Calculated properties

crystal  system  method  remark  initial-state In 1s core-level binding energy shift relative to the In average in the defect-free film [eV]  defect-induced initial-state shift in the In 1s binding energy of the same atom [eV]
In-Ga-O in the amorphous phase (In:Ga at. ratio 1:2)  In atom (bonded to 6 O; 3.86 Å from the defect) at an O vacancy (charge +2; the missing O was bonded to 1 In and 2 Ga; nearest metals Ga at 2.1 Å, In at 2.1 Å, Ga at 2.2 Å, Ga at 2.6 Å and Ga at 3.4 Å)  r²SCAN  not checked against measurements; a learned potential made the glass; includes a lasting rearrangement of the glass; without the cell's charged background, about 0.2 eV higher per unit of positive charge; with the core hole its sign may differ  -0.19  0.00
amorphous multicomponent oxide with In, Ga and Zn cations in a mole ratio of 5:1:3  In atom (bonded to 5 O; 3.78 Å from the defect) at an O vacancy (charge +2; the missing O was bonded to 3 In and 1 Zn; nearest metals In at 2.3 Å, In at 2.3 Å, Zn at 2.6 Å, In at 2.6 Å and In at 3.7 Å)  r²SCAN  not checked against measurements; a learned potential made the glass; without the cell's charged background, about 0.2 eV higher per unit of positive charge; with the core hole its sign may differ  0.11  0.05
amorphous-phase InGaZnO4  In atom (bonded to 4 O and 1 H; to 5 O without the defect; 1.84 Å from the defect) at an O vacancy holding two H (charge 0; as two H on metals; the missing O was bonded to 2 In, 1 Ga and 1 Zn; nearest metals In at 2.1 Å, Zn at 2.2 Å, Ga at 2.3 Å, In at 2.6 Å and Zn at 3.0 Å)  r²SCAN  not checked against measurements; a learned potential made the glass; with the core hole its sign may differ  -0.54  -0.13
amorphous multicomponent oxide with In, Ga and Zn cations in a mole ratio of 2:1:1  In atom (bonded to 6 O; 2.63 Å from the defect) at interstitial H (charge -1; as a hydroxyl; nearest metals In at 2.6 Å, Zn at 2.6 Å, In at 2.6 Å, In at 2.6 Å and Zn at 2.7 Å)  r²SCAN  not checked against measurements; a learned potential made the glass; it may ionize in a larger cell; metals trap two of the electrons, and in HSE06 such forms are almost never as stable as charge +1; without the cell's charged background, about 0.2 eV higher per unit of positive charge; with the core hole its sign may differ  -0.20  0.16